Task: estimate the r2SCAN result for Pd substituting for Al in alpha-aluminum oxide (R-3c, No. 167).
Answer: nearest-neighbour Pd–O distance, charge state -2 2.07 angstrom, Pd off-site displacement, q = -2 0.29 angstrom, nearest-neighbour Pd–O distance, charge state -3 2.08 angstrom and Pd off-site displacement, q = -3 0.95 angstrom